Computed values

Within r2SCAN+rVV10, B1 N1 (P6_3/mmc) (layered hexagonal structure, (10-10)[-12-10] shear, other stresses relaxed) (remark: not checked against measurements; approximate; only a few wavevectors were tested) is found to have a critical true stress σc (elastic instability occurs first) of 5.89 GPa and an engineering shear strain at the onset of instability of 1.62 %. An O atom (bonded to 2 In and 1 Zn; 3.02 Å from the defect) at an O vacancy holding two H (charge +2; as one H on metal and a hydroxyl; the missing O was bonded to 2 In, 1 Ga and 1 Zn; nearest metals In at 2.2 Å, Zn at 2.2 Å, In at 2.3 Å, Ga at 2.3 Å and In at 3.4 Å) in In-Ga-Zn oxide (amorphous, 5:1:3 metal atomic ratio) was studied in r2SCAN (remark: such values missed their lab check; a learned potential made the glass), where its C_Q (e²qQ/h) of ¹⁷O equals 4.94 MHz and its electric-field-gradient (EFG) asymmetry η equals 0.59.